First-principles data

An O atom (bonded to 1 Ga and 2 Zn; 3.69 Å from the defect) at interstitial H (charge +1; as a hydroxyl; nearest metals Ga at 2.5 Å, Zn at 2.6 Å, In at 3.0 Å, Zn at 3.0 Å and Zn at 3.1 Å) in amorphous multicomponent oxide with In, Ga and Zn cations in a mole ratio of 1:3:6 was studied in HSE06 on r2SCAN geometries (remark: such values missed their lab check; a learned potential made the glass), where its quadrupole coupling C_Q of ¹⁷O equals 3.57 MHz.

Within transition-state theory on rev-vdW-DF2//r2SCAN+rVV10, the etch step Cl2(g) → Cl (held as an anion, near the surface but with no covalent bond to it) + Cl (on the site's neighbour Si and the site's own Si), with the surface's Si-Si (the named bond) parted (the first reaction of Cl2 near the Si-Si back bond of (*Ge)(*Si)SiCl2; once the site has reacted with 1 Cl2; Ge in place of one of the site's Si neighbours) on Si(100)-(2×1), with one Cl on each dimer atom (1.18 nm² cell) (remark: r2SCAN+rVV10 missed its lab check on barriers; another bond may react more easily; includes the strain of a crowded layer) is found to have a log10 of the rate of crossing the barrier in s⁻¹ (from the gas at 1 Torr, per free site, 25 °C) of -6.7, a log10 of the rate of crossing the barrier in s⁻¹ (from the gas at 1 Torr, per free site, 250 °C) of -2.7, a log10 of the rate of crossing the barrier in s⁻¹ (from the gas at 1 Torr, per free site, 600 °C) of -0.4, a log10 of the rate constant of crossing the barrier in s⁻¹ (from the adsorbed state, 25 °C) of -0.2 and a log10 of the rate constant of crossing the barrier in s⁻¹ (from the adsorbed state, 250 °C) of 5.0.